First-principles data

Q: What does r²SCAN+D3(BJ)-ATM give for LaAg₂Al₂(100) [P4/nmm] (11.0 Å thin film)?
A: The calculated band gap is 0.00 eV.

Q: What does DFT-r2SCAN give for a neutral F vacancy in PdNF [P-1] (36-atom cell, from the pure elements) (remark: doubtful: it relaxed to a cell whose proportions differ from the given one's by over 8%)?
A: The E_f is 3.36 eV.